First-principles data

Cd2TeS (space group P4/mmm); PET-OMat-S (machine-learned potential); energy of mixing from CdTe and CdS in the Fm-3m structure: 91.57 meV/atom